Calculated properties

compound & space group & case & method & remark & isotropic ²⁹Si hyperfine coupling a [MHz] & axial ²⁹Si hyperfine coupling b (A∥ = a + 2b) [MHz] \\
\hline
4H-SiC & P63mc & Os on Si's site, 4H polytype, charge -1, spin 1/2, on the hexagonal site of Si, about Cs symmetry, nucleus: Si with 4 C at 1.88 to 1.90 Å, 3.09 Å from the atom with the most spin, mean of 2 alike & HSE06 & the isotropic part lacks core polarization & -14.0 & -0.91 \\